Relaxed structures from a DFT study of an ordered monolayer of the carboxylic acid C12H22O2 (R-COOH → RCOO* + H*, R = undec-10-enyl, H* on a surface anion) on bare AlN(10-10)

They can include metastable forms, forms that only their symmetry keeps from distorting, and reference structures, such as a clean host or a free molecule. Many lattices were held, and may come from another functional. Learned potentials proposed many of the starting structures, and made any amorphous part.

A slab (24 Al, 24 C, 44 H, 24 N and 4 O atoms), relaxed in rev-vdW-DF2 with the first 24 atoms held:
120
Lattice="-7.8182 1.4622 0 -0.3952 -5.8486 0 0 0 42" pbc="T T F"
N -2.651 -4.917 1
N -7.731 -1.993 1
N -4.993 -0.531 1
Al -6.907 -3.536 1.201
Al -4.17 -2.074 1.201
Al -1.432 -0.612 1.201
Al -1.557 -3.671 1.763
N -5.19 -3.458 1.84
N -2.452 -1.996 1.84
Al -6.638 -0.746 1.763
Al -3.9 0.716 1.763
N -7.532 0.928 1.84
N -1.293 -4.165 3.64
N -6.374 -1.241 3.64
N -3.636 0.221 3.64
Al -0.405 -5.829 3.68
Al -5.485 -2.905 3.68
Al -2.747 -1.443 3.68
Al -2.936 -4.384 4.512
N -6.57 -4.168 4.535
Al -0.198 -2.921 4.512
N -3.832 -2.706 4.535
N -1.094 -1.244 4.535
Al -5.279 0.003 4.512
N -2.667 -4.896 6.328
Al -6.848 -3.644 6.343
Al -4.116 -2.182 6.343
N -7.738 -1.965 6.327
Al -1.371 -0.723 6.349
N -5.011 -0.507 6.344
Al -4.301 -5.117 7.243
Al -1.572 -3.639 7.214
N -2.482 -1.969 7.234
Al -6.659 -0.72 7.247
N -7.533 0.959 7.232
N -5.202 -3.435 7.256
N -1.282 -4.163 8.995
Al -5.492 -2.903 9.043
Al -0.046 -0.011 9.049
Al -2.69 -1.439 9.064
N -6.383 -1.249 9.085
N -3.631 0.22 9.074
Al -2.879 -4.4 9.909
N -6.567 -4.18 9.893
Al -0.281 -2.845 9.9
N -3.817 -2.745 9.904
N -1.094 -1.23 9.888
Al -5.284 0.013 9.924
H -6.713 -3.966 10.897
H -3.964 -2.412 10.872
O -0.317 -3.55 11.646
O -4.996 -0.502 11.627
O -2.374 -4.515 11.684
C -1.277 -4.15 12.248
C -5.496 -0.004 12.75
O -6.08 1.086 12.823
H -5.498 -1.94 13.613
C -1.174 -4.366 13.729
C -5.286 -0.908 13.947
H -1.567 -5.37 13.966
H -7.935 -2.858 14.028
H -3.063 -3.377 14.133
H -1.662 -2.289 14.101
H -4.205 -0.888 14.186
C -2.006 -3.284 14.445
H -7.17 -0.367 14.834
C -6.128 -0.536 15.164
H -6.007 -4.285 15.27
H -6.152 -1.403 15.849
C -5.65 0.689 15.945
C -1.907 -3.348 15.97
H -2.334 -1.244 16.176
H -2.3 -4.319 16.33
H -0.843 -3.311 16.273
H -4.617 0.516 16.306
H -3.745 -2.289 16.402
C -2.666 -2.198 16.634
H -7.59 1.179 16.768
C -6.563 0.983 17.136
H -6.46 -2.775 17.394
H -6.636 0.074 17.767
C -6.501 -3.697 18.006
C -2.48 -2.1 18.149
H -2.889 0.02 18.223
H -5.465 -3.88 18.353
H -1.4 -2.022 18.382
H -4.302 -0.999 18.541
H -2.834 -3.033 18.631
C -3.217 -0.901 18.748
H -0.624 -4.737 18.876
C -7.403 -3.458 19.217
H -6.944 -1.362 19.494
H -7.44 -4.382 19.828
C -6.937 -2.296 20.091
H -3.889 -4.455 20.269
C -3.002 -0.722 20.25
H -5.882 -2.463 20.388
H -1.919 -0.6 20.454
H -4.851 0.327 20.659
H -3.314 -1.64 20.785
C -3.766 0.474 20.823
H -1.016 -3.38 21.087
C -7.774 -2.096 21.353
H -7.382 0.021 21.675
H -7.756 -3.028 21.951
C -7.256 -0.936 22.216
C -3.891 -5.158 22.319
H -6.166 -1.083 22.353
H -2.831 -4.882 22.466
H -3.645 -0.277 22.838
H -5.852 -4.315 22.897
C -4.771 -4.124 22.953
H -0.748 -0.296 23.486
C -4.333 -3.027 23.578
C -7.907 -0.848 23.562
H -3.264 -2.806 23.66
H -5.021 -2.321 24.049
C -0.686 -1.225 24.061
H -7.87 -1.764 24.169
H -1.135 -1.22 25.056

A slab (24 Al, 24 C, 44 H, 24 N and 4 O atoms), relaxed in rev-vdW-DF2 with the first 24 atoms held:
120
Lattice="-7.8182 1.4622 0 -0.3952 -5.8486 0 0 0 42" pbc="T T F"
N -2.651 -4.917 1
N -7.731 -1.993 1
N -4.993 -0.531 1
Al -6.907 -3.536 1.201
Al -4.17 -2.074 1.201
Al -1.432 -0.612 1.201
Al -1.557 -3.671 1.763
N -5.19 -3.458 1.84
N -2.452 -1.996 1.84
Al -6.638 -0.746 1.763
Al -3.9 0.716 1.763
N -7.532 0.928 1.84
N -1.293 -4.165 3.64
N -6.374 -1.241 3.64
N -3.636 0.221 3.64
Al -0.405 -5.829 3.68
Al -5.485 -2.905 3.68
Al -2.747 -1.443 3.68
Al -2.936 -4.384 4.512
N -6.57 -4.168 4.535
Al -0.198 -2.921 4.512
N -3.832 -2.706 4.535
N -1.094 -1.244 4.535
Al -5.279 0.003 4.512
N -2.657 -4.889 6.33
Al -6.852 -3.643 6.342
Al -4.109 -2.186 6.35
N -7.748 -1.969 6.345
Al -1.372 -0.72 6.343
N -5.01 -0.51 6.328
Al -4.312 -5.1 7.212
N -5.222 -3.429 7.238
N -2.453 -1.967 7.23
Al -6.643 -0.73 7.246
Al -1.576 -3.644 7.251
N -7.541 0.952 7.251
Al -0.409 -5.831 9.037
Al -2.787 -1.47 9.044
N -3.632 0.225 8.991
N -1.296 -4.176 9.094
Al -5.431 -2.901 9.072
N -6.37 -1.242 9.08
Al -3.02 -4.305 9.888
N -6.558 -4.207 9.915
Al -0.204 -2.911 9.939
N -3.83 -2.691 9.89
N -1.096 -1.26 9.87
Al -5.224 -0.012 9.914
H -6.721 -3.899 10.888
H -1.172 -1 10.871
O -3.051 -5.033 11.609
O -7.711 -1.894 11.68
O -4.7 -0.173 11.688
C -3.569 0.15 12.21
O -0.333 -1.342 12.62
C -7.765 -1.058 12.704
H -2.68 -2.293 13.302
C -3.306 -0.241 13.632
H -6.417 -3.528 13.699
H -4.394 -2.132 13.716
C -3.386 -1.743 13.946
H -2.309 0.135 13.899
H -8.139 -3.58 14.05
C -7.301 -1.568 14.049
H -6.317 -1.089 14.213
H -4.053 0.294 14.25
C -7.202 -3.064 14.325
H -7.969 -1.096 14.79
H -2.223 -3.944 15.304
C -3.04 -1.943 15.424
H -2.065 -1.457 15.627
H -3.946 -3.889 15.702
H -5.672 0.589 15.738
C -6.893 -3.256 15.814
C -2.977 -3.392 15.897
H -3.777 -1.392 16.043
H -5.937 -2.749 16.054
H -7.401 0.65 16.088
C -6.439 1.152 16.305
H -7.661 -2.718 16.405
H -1.819 -5.506 17.328
C -2.643 -3.504 17.385
H -1.676 -2.999 17.582
H -3.149 0.402 17.701
H -5.315 -0.948 17.765
C -6.138 1.056 17.8
C -2.58 -4.941 17.902
H -5.573 -4.284 18.015
H -3.397 -2.939 17.97
H -7.045 -0.884 18.111
C -6.082 -0.377 18.325
H -7.301 -4.228 18.363
H -1.06 -1.188 19.339
C -2.261 -5.03 19.394
H -1.291 -4.531 19.593
H -2.78 -1.118 19.734
H -4.986 -2.477 19.819
C -5.786 -0.461 19.821
C -1.812 -0.616 19.918
H -3.014 -4.452 19.968
H -4.813 0.025 20.032
H -6.725 -2.392 20.111
C -5.765 -1.894 20.35
H -6.537 0.128 20.38
H -0.701 -2.769 21.293
C -1.467 -0.703 21.412
H -0.503 -0.179 21.579
H -4.707 -4.032 21.919
C -1.35 -2.118 21.895
C -5.517 -1.977 21.863
H -2.223 -0.16 22.01
H -4.549 -1.485 22.082
C -5.483 -3.39 22.359
H -6.297 -1.41 22.401
C -1.965 -2.634 22.962
C -6.326 -3.909 23.256
H -1.831 -3.679 23.25
H -2.624 -2.031 23.593
H -5.868 0.894 23.568
H -7.108 -3.3 23.721

A slab (24 Al, 24 C, 44 H, 24 N and 4 O atoms), relaxed in rev-vdW-DF2 with the first 24 atoms held:
120
Lattice="8.2133 4.3864 0 -2.3426 4.3864 0 0 0 42" pbc="T T F"
N 0.482 2.393 1
N 3.22 3.856 1
N 5.958 5.318 1
Al 1.306 0.851 1.201
Al 4.044 2.313 1.201
Al 6.782 3.775 1.201
Al -1.162 2.178 1.763
Al 1.576 3.64 1.763
N -2.057 3.853 1.84
Al 4.313 5.102 1.763
N 0.681 5.315 1.84
N 3.419 6.777 1.84
N -0.898 1.683 3.64
N 1.839 3.146 3.64
N 4.577 4.608 3.64
Al -0.01 0.019 3.68
Al 2.728 1.481 3.68
Al 5.466 2.944 3.68
Al 0.197 2.927 4.512
Al 2.935 4.389 4.512
N -0.699 4.605 4.535
Al 5.672 5.851 4.512
N 2.039 6.067 4.535
N 4.776 7.529 4.535
Al 1.369 0.745 6.347
N 0.467 2.419 6.346
Al 6.84 3.668 6.338
N 3.198 3.872 6.327
N 5.954 5.346 6.326
Al 4.099 2.196 6.35
Al 4.296 5.124 7.206
Al 7.038 6.585 7.24
N 3.42 6.807 7.22
Al 1.565 3.668 7.261
N -2.07 3.877 7.253
N 0.655 5.339 7.251
Al -0.004 0.023 9.034
Al 5.419 2.895 9.038
N 4.582 4.592 8.984
Al 2.796 1.505 9.087
N 1.843 3.146 9.086
N 7.303 6.064 9.085
Al 0.2 2.944 9.948
Al 2.928 4.47 9.904
N -0.692 4.601 9.9
Al 5.627 5.821 9.886
N 2.064 6.055 9.894
N 4.791 7.503 9.895
H -0.865 4.884 10.879
H 4.672 7.79 10.878
O 0.496 2.437 11.648
O 5.586 5.085 11.583
O 3.535 4.124 11.651
C 4.706 4.296 12.112
O -1.424 3.139 12.608
C -0.358 2.509 12.663
H 1.638 6.138 13.068
H 3.796 7.504 13.105
C 5.145 3.552 13.339
H 0.253 0.672 13.468
C 0.091 1.697 13.852
C 4.187 2.49 13.865
H 1.103 2.044 14.132
H 3.219 2.96 14.115
H 5.357 4.311 14.116
H 6.321 6.019 14.703
H 3.403 5.728 14.829
H 1.287 4.359 15.012
C -0.845 1.667 15.055
C 2.435 6.197 15.101
H 5.249 8.313 15.311
H -0.764 2.601 15.64
C 1.535 5.147 15.75
C 7.681 4.84 15.93
H 2.682 6.97 15.857
H 0.57 5.613 16.034
H 0.534 0.489 16.233
H 3.158 4.078 16.702
H 5.747 4.67 16.9
H 1.108 2.647 16.969
C 2.184 4.525 16.988
C 6.82 4.685 17.18
H 4.665 6.922 17.282
C 1.333 3.462 17.682
H 2.422 5.33 17.711
H 6.946 5.564 17.839
C 4.825 7.795 17.945
H 0.354 3.898 17.966
H 5.91 7.795 18.173
H 2.985 2.442 18.636
H 0.945 0.991 18.917
C 2.006 2.876 18.923
H 5.299 3.216 19.022
C 4.043 7.597 19.241
H 4.219 5.441 19.284
C 1.169 1.809 19.628
H 2.234 3.694 19.635
H 0.191 2.236 19.923
H 6.565 4.067 19.918
C 4.406 6.298 19.959
H 5.495 6.282 20.164
H 0.497 5.203 20.563
C 1.854 1.225 20.872
H -1.507 3.649 20.89
H 2.553 6.121 21.059
H 3.836 3.947 21.233
C 3.641 6.092 21.264
C -1.29 4.522 21.52
H 2.059 2.026 21.605
C 3.986 4.77 21.959
H 3.84 6.932 21.954
H 5.058 4.754 22.229
C -1.759 4.549 22.771
H 2.062 4.552 23.032
C 3.151 4.516 23.177
H 5.868 8.11 23.183
H 0.78 1.014 23.431
C 3.635 4.269 24.397
H 4.713 4.225 24.582
H 2.979 4.097 25.253

A slab (24 Al, 24 C, 44 H, 24 N and 4 O atoms), relaxed in rev-vdW-DF2 with the first 24 atoms held:
120
Lattice="-7.8182 1.4622 0 -0.3952 -5.8486 0 0 0 42" pbc="T T F"
N -2.651 -4.917 1
N -7.731 -1.993 1
N -4.993 -0.531 1
Al -6.907 -3.536 1.201
Al -4.17 -2.074 1.201
Al -1.432 -0.612 1.201
Al -1.557 -3.671 1.763
N -5.19 -3.458 1.84
N -2.452 -1.996 1.84
Al -6.638 -0.746 1.763
Al -3.9 0.716 1.763
N -7.532 0.928 1.84
N -1.293 -4.165 3.64
N -6.374 -1.241 3.64
N -3.636 0.221 3.64
Al -0.405 -5.829 3.68
Al -5.485 -2.905 3.68
Al -2.747 -1.443 3.68
Al -2.936 -4.384 4.512
N -6.57 -4.168 4.535
Al -0.198 -2.921 4.512
N -3.832 -2.706 4.535
N -1.094 -1.244 4.535
Al -5.279 0.003 4.512
N -2.656 -4.882 6.343
Al -6.853 -3.644 6.336
N -7.752 -1.974 6.325
Al -1.377 -0.715 6.342
N -5.006 -0.511 6.335
Al -4.103 -2.188 6.353
Al -4.304 -5.109 7.234
N -5.215 -3.442 7.221
N -2.45 -1.96 7.249
Al -6.664 -0.733 7.227
N -7.549 0.955 7.239
Al -1.558 -3.636 7.264
Al -0.411 -5.827 9.021
Al -5.447 -2.886 9.027
N -6.425 -1.252 9.025
N -1.272 -4.162 9.099
Al -2.773 -1.483 9.077
N -3.62 0.217 9.052
Al -5.284 -0.028 9.842
Al -2.997 -4.285 9.896
N -6.549 -4.207 9.853
N -3.86 -2.693 9.885
N -1.058 -1.251 9.928
Al -0.205 -2.938 10.087
H -6.655 -3.928 10.838
H -1.319 -0.919 10.868
O -2.714 -4.922 11.641
O -6.855 -2.012 11.634
O -5.268 -0.411 11.639
O -1.415 -3.112 11.861
C -5.812 -1.473 12.119
C -1.991 -4.119 12.354
H -4.095 -1.952 13.229
H -5.102 -4.171 13.3
C -5.188 -2.007 13.379
H -0.559 -0.529 13.621
H -6.699 -3.531 13.707
C -1.855 -4.409 13.827
C -5.618 -3.384 13.879
H -2.301 -0.56 13.898
H -5.419 -1.241 14.146
H -0.969 -3.861 14.186
C -1.371 -0.044 14.197
H -2.729 -3.956 14.333
H -4.236 0.276 15.344
C -5.305 -3.523 15.374
H -4.297 -3.108 15.581
H -0.239 -2.182 15.61
C -1.114 -0.203 15.696
H -5.958 0.458 15.712
H -1.975 -2.174 15.946
C -4.96 0.897 15.908
H -0.571 -5.525 15.96
H -6.003 -2.884 15.952
C -1.027 -1.649 16.179
H -1.913 0.318 16.261
H -3.869 -1.212 17.355
C -4.646 0.806 17.401
H -4.065 -4.556 17.598
H -7.737 -2.298 17.63
C -0.739 -1.755 17.676
H -5.588 -1.113 17.748
C -4.611 -0.626 17.933
H -7.601 0.218 17.9
H -5.787 -4.453 17.971
H -1.648 -3.695 17.984
C -0.683 -3.19 18.195
H -1.514 -1.196 18.237
H -3.502 -2.73 19.37
C -4.275 -0.71 19.422
H -3.294 -0.227 19.604
H -7.433 -3.845 19.684
C -0.381 -3.277 19.69
H -5.216 -2.63 19.783
H -7.221 -1.34 19.896
H -1.348 -5.19 19.997
C -4.238 -2.142 19.953
H -5.01 -0.117 20.001
C -0.377 -4.709 20.223
H -1.124 -2.678 20.251
H -3.16 -4.31 21.349
C -3.878 -2.223 21.444
H -2.9 -1.721 21.593
C -7.931 -3.33 21.734
H -6.819 0.427 21.807
C -3.793 -3.634 21.942
H -6.939 -2.883 21.939
H -4.613 -1.654 22.044
C -7.565 1.108 22.24
H -0.859 -4.186 22.276
C -4.42 -4.118 23.017
C -0.619 -0.825 23.137
H -3.918 0.688 23.323
H -0.609 -1.869 23.459
H -5.065 -3.487 23.637
H -1.37 -0.172 23.592

A slab (16 Al, 12 C, 22 H, 16 N and 2 O atoms), relaxed in rev-vdW-DF2 with the first 16 atoms held:
68
Lattice="-5.0804 2.9243 0 -0.3952 -5.8486 0 0 0 42" pbc="T T F"
N -4.994 -0.531 1
N -2.256 0.931 1
Al -4.17 -2.074 1.201
Al -1.432 -0.612 1.201
Al -1.557 -3.671 1.763
N -2.452 -1.996 1.84
Al -3.9 0.716 1.763
N -4.794 2.39 1.84
N -1.293 -4.165 3.64
N -3.636 0.221 3.64
Al -0.405 -5.829 3.68
Al -2.747 -1.443 3.68
Al -2.936 -4.384 4.512
Al -0.198 -2.921 4.512
N -3.832 -2.706 4.535
N -1.094 -1.244 4.535
Al -4.114 -2.181 6.344
Al -1.369 -0.724 6.349
N -5.005 -0.503 6.331
N -2.272 0.95 6.336
Al -1.574 -3.637 7.214
N -2.479 -1.962 7.243
N -4.794 2.41 7.235
Al -3.914 0.731 7.251
N -1.284 -4.172 8.997
Al -0.043 -0.023 9.043
Al -2.694 -1.429 9.073
N -3.647 0.213 9.112
Al -2.903 -4.375 9.877
Al -0.282 -2.856 9.902
N -3.819 -2.733 9.879
N -1.089 -1.237 9.919
H -3.951 -2.429 10.853
O -2.379 -4.507 11.647
O -0.263 -3.708 11.619
C -1.18 -4.466 12.099
H -1.687 -1.156 12.621
H -4.955 -2.939 12.998
C -0.837 -5.377 13.249
C -1.525 -0.565 13.541
H -2.48 -0.046 13.744
H -0.621 -4.744 14.131
H -2.54 -3.083 14.186
H -0.26 -2.056 14.479
C -1.178 -1.479 14.713
C -2.317 -2.439 15.06
H -3.24 -1.852 15.235
H -0.935 -0.87 15.606
H -2.973 0.92 15.745
H -1.103 -3.881 16.136
C -2.04 -3.308 16.286
C -2.782 1.574 16.617
H -4.112 -3.698 16.766
H -1.847 -2.655 17.159
H -3.851 -0.901 17.303
H -1.584 0.13 17.696
C -2.514 0.712 17.851
C -3.662 -0.243 18.174
H -4.595 0.332 18.328
H -2.712 -4.486 18.724
H -4.689 -2.815 18.859
H -2.444 -1.651 19.273
C -3.401 -1.109 19.416
C -4.5 -2.096 19.668
H -3.27 -0.46 20.301
C -5.264 -2.141 20.762
H -0.587 0.046 20.874
H -5.116 -1.442 21.59

A slab (16 Al, 12 C, 22 H, 16 N and 2 O atoms), relaxed in rev-vdW-DF2 with the first 16 atoms held:
68
Lattice="5.4756 2.9243 0 -2.3426 4.3864 0 0 0 42" pbc="T T F"
N 0.482 2.393 1
N 3.22 3.856 1
Al 1.306 0.851 1.201
Al 4.044 2.313 1.201
Al -1.162 2.178 1.763
Al 1.576 3.64 1.763
N -2.057 3.853 1.84
N 0.681 5.315 1.84
N -0.898 1.683 3.64
N 1.839 3.146 3.64
Al -0.01 0.019 3.68
Al 2.728 1.481 3.68
Al 0.197 2.927 4.512
Al 2.935 4.389 4.512
N -0.699 4.605 4.535
N 2.039 6.067 4.535
Al 1.368 0.747 6.343
N 0.479 2.424 6.33
N 3.198 3.872 6.336
Al 4.101 2.196 6.351
Al -1.175 2.204 7.205
N -2.058 3.882 7.223
Al 1.561 3.664 7.258
N 0.655 5.338 7.257
N -0.888 1.674 8.991
Al 5.425 2.901 9.036
Al 2.794 1.495 9.085
N 1.837 3.137 9.117
Al 0.159 2.908 9.885
Al 2.93 4.483 9.884
N -0.691 4.583 9.908
N 2.059 6.063 9.895
H -0.845 4.878 10.882
O 0.099 2.243 11.643
O 3.529 4.186 11.639
C 4.663 4.41 12.163
H 2.274 6.107 12.812
H 3.187 2.517 13.444
C 4.96 3.746 13.482
H 0.58 0.745 13.593
C 4.269 2.387 13.621
H 1.906 4.08 14.343
H 4.62 4.437 14.28
H 0.41 4.854 14.865
C 2.148 6.134 14.988
C 1.487 4.76 15.109
H 3.234 6.038 15.192
H 4.097 2.414 15.78
H 1.465 2.071 15.899
H -0.073 2.829 16.326
C 1.635 4.143 16.499
C 0.993 2.763 16.623
H 2.711 4.068 16.756
H 1.196 4.825 17.253
H -1.374 4.479 17.43
H 4.877 3.748 17.783
C 1.084 2.168 18.029
C 0.453 0.78 18.127
H 2.145 2.114 18.342
H 0.59 2.851 18.747
H 3.562 5.382 18.924
C -1.852 4.577 19.544
C 3.083 6.105 19.599
H -0.799 4.578 19.89
H -0.07 0.84 20.24
H 1.728 4.656 20.354
C 2.072 5.693 20.37
H 1.561 6.376 21.055

A slab (16 Al, 12 C, 22 H, 16 N and 2 O atoms), relaxed in rev-vdW-DF2 with the first 16 atoms held:
68
Lattice="-5.0804 2.9243 0 -0.3952 -5.8486 0 0 0 42" pbc="T T F"
N -4.994 -0.531 1
N -2.256 0.931 1
Al -4.17 -2.074 1.201
Al -1.432 -0.612 1.201
Al -1.557 -3.671 1.763
N -2.452 -1.996 1.84
Al -3.9 0.716 1.763
N -4.794 2.39 1.84
N -1.293 -4.165 3.64
N -3.636 0.221 3.64
Al -0.405 -5.829 3.68
Al -2.747 -1.443 3.68
Al -2.936 -4.384 4.512
Al -0.198 -2.921 4.512
N -3.832 -2.706 4.535
N -1.094 -1.244 4.535
Al -1.375 -0.717 6.343
N -5 -0.509 6.335
N -2.274 0.957 6.332
Al -4.11 -2.19 6.35
Al -1.574 -3.638 7.215
N -2.463 -1.954 7.243
N -4.814 2.399 7.234
Al -3.908 0.733 7.252
N -1.295 -4.178 9
Al -5.439 -2.906 9.043
Al -2.783 -1.476 9.072
N -3.623 0.226 9.113
Al -2.957 -4.26 9.88
Al -0.212 -2.971 9.907
N -3.85 -2.691 9.909
N -1.071 -1.288 9.893
H -1.256 -0.992 10.861
O -2.298 -4.703 11.595
O -0.37 -3.515 11.694
C -1.172 -4.416 12.132
H -4.89 -2.816 12.998
H -1.675 -1.051 12.95
C -0.742 -5.233 13.324
C -1.4 -0.388 13.791
H -2.33 0.153 14.049
H -0.434 -4.542 14.13
H -2.317 -2.881 14.525
H -5.126 1.113 14.704
C -0.963 -1.251 14.973
C -2.064 -2.231 15.388
H -2.989 -1.66 15.606
H -0.693 -0.611 15.835
H -2.675 1.127 16.135
H -0.792 -3.675 16.389
C -1.715 -3.097 16.597
C -2.839 -4.057 16.99
H -3.765 -3.475 17.17
H -1.47 -2.445 17.459
H -3.48 -0.68 17.731
H -1.208 0.359 18.044
C -2.133 0.942 18.222
C -3.271 -0.011 18.588
H -4.201 0.567 18.754
H -2.304 -4.247 19.082
H -4.262 -2.591 19.319
H -2.032 -1.401 19.686
C -2.988 -0.861 19.837
C -4.084 -1.847 20.108
H -2.85 -0.202 20.712
C -4.861 -1.862 21.194
H -0.578 -5.522 21.318
H -4.723 -1.139 22.003

A slab (40 Al, 24 C, 44 H, 40 N and 4 O atoms), relaxed in rev-vdW-DF2 with the first 40 atoms held:
152
Lattice="-13.2937 -1.4621 0 -0.3952 -5.8486 0 0 0 42" pbc="T T F"
N -5.389 -6.379 1
N -13.207 -4.917 1
N -2.651 -4.917 1
N -10.469 -3.455 1
N -7.731 -1.993 1
Al -12.383 -6.46 1.201
Al -9.645 -4.998 1.201
Al -6.907 -3.536 1.201
Al -4.17 -2.074 1.201
Al -1.432 -0.612 1.201
N -10.665 -6.383 1.84
Al -4.295 -5.133 1.763
N -7.927 -4.92 1.84
Al -12.113 -3.671 1.763
Al -1.557 -3.671 1.763
N -5.19 -3.458 1.84
Al -9.376 -2.209 1.763
N -13.008 -1.996 1.84
N -2.452 -1.996 1.84
Al -6.638 -0.747 1.763
N -4.031 -5.627 3.64
N -11.849 -4.165 3.64
N -1.293 -4.165 3.64
N -9.112 -2.703 3.64
N -6.374 -1.241 3.64
Al -10.961 -5.829 3.68
Al -0.405 -5.829 3.68
Al -8.223 -4.367 3.68
Al -5.485 -2.905 3.68
Al -2.747 -1.443 3.68
N -12.045 -7.092 4.535
Al -5.674 -5.846 4.512
N -9.308 -5.63 4.535
Al -2.936 -4.384 4.512
N -6.57 -4.168 4.535
Al -10.754 -2.921 4.512
Al -0.198 -2.921 4.512
N -3.832 -2.706 4.535
Al -8.017 -1.459 4.512
N -1.094 -1.244 4.535
Al -12.326 -6.563 6.344
N -5.401 -6.372 6.326
Al -9.589 -5.112 6.345
N -13.219 -4.886 6.328
Al -6.854 -3.645 6.338
N -10.475 -3.43 6.333
N -7.75 -1.972 6.326
N -2.658 -4.884 6.356
Al -4.102 -2.2 6.356
Al -1.372 -0.72 6.358
Al -7.056 -6.57 7.208
N -10.682 -6.369 7.232
Al -4.312 -5.134 7.227
N -7.941 -4.886 7.236
Al -12.13 -3.63 7.214
Al -1.556 -3.62 7.247
N -5.21 -3.463 7.226
Al -9.382 -2.186 7.244
N -13.018 -1.95 7.246
N -2.468 -1.958 7.256
Al -10.906 -5.815 9.039
N -11.838 -4.165 8.994
Al -5.448 -2.918 9.027
N -6.382 -1.271 8.99
N -4.042 -5.654 9.087
Al -8.267 -4.413 9.061
N -1.254 -4.145 9.109
N -9.092 -2.703 9.097
Al -2.712 -1.478 9.144
Al -0.052 -0.013 9.078
Al -2.99 -4.279 9.735
N -12.025 -7.106 9.872
Al -5.709 -5.9 9.882
N -9.315 -5.634 9.915
Al -13.476 -4.258 9.922
N -6.556 -4.223 9.875
Al -10.771 -2.926 9.867
N -3.851 -2.725 9.899
Al -8.034 -1.359 9.896
N -1.085 -1.231 9.946
H -12.195 -6.83 10.849
H -6.774 -3.934 10.837
O -12.729 -4.734 11.625
O -10.897 -3.407 11.642
O -7.33 -1.897 11.591
O -5.454 -0.642 11.644
C -6.146 -1.658 12.024
C -11.586 -4.387 12.098
H -2.184 -4.147 12.179
H -3.749 -5.01 12.356
H -3.561 -2.105 12.355
H -5.668 -3.643 12.516
H -8.954 -4.909 12.63
H -1.7 -0.803 12.797
H -11.091 -6.249 12.93
C -2.865 -4.635 12.911
C -5.532 -2.649 12.983
H -13.354 -6.88 13.181
C -10.999 -5.187 13.227
C -4.062 -2.384 13.296
C -2.146 -5.834 13.538
C -9.546 -4.86 13.563
H -9.466 -3.824 13.94
C -3.318 -3.571 13.925
H -6.159 -2.68 13.894
C -0.732 -5.558 14.047
H -4.004 -1.511 13.962
H -11.661 -5.078 14.107
H -6.887 -5.583 14.154
H -8.648 -1.019 14.18
H -13.174 -3.264 14.388
H -2.363 -0.35 14.385
H -2.427 -3.185 14.451
C -8.994 -5.841 14.595
H -0.699 -4.612 14.625
H -3.945 -4.058 14.7
H -10.965 -2.197 14.671
C -13.122 -2.305 14.941
C -7.56 -5.55 15.035
H -7.494 -4.519 15.435
H -9.65 -5.847 15.487
C -11.708 -2.079 15.481
H -4.999 -6.276 15.561
H -6.857 -1.727 15.698
H -12.017 -6.878 15.823
H -0.523 -0.959 15.796
C -7.077 -6.552 16.084
H -11.378 -4.06 16.347
C -5.604 -6.419 16.476
H -2.669 -1.742 16.489
H -4.98 -2.705 16.644
C -11.352 -2.998 16.657
H -7.71 -6.476 16.989
H -5.451 -5.509 17.087
C -4.701 -1.803 17.225
C -10.026 -2.675 17.278
H -0.925 -5.062 17.365
H -9.211 -4.628 17.412
H -12.144 -2.886 17.423
C -3.192 -1.83 17.459
H -9.85 -1.61 17.489
H -3.088 -3.996 17.567
C -9.077 -3.558 17.597
C -0.494 -4.218 17.915
H -12.71 -5.7 18.093
H -8.137 -3.251 18.061
H -2.881 -0.956 18.063
C -2.743 -3.125 18.154
H -5.229 -1.893 18.194
C -1.261 -3.217 18.355
H -0.796 -2.388 18.906
H -3.25 -3.184 19.137
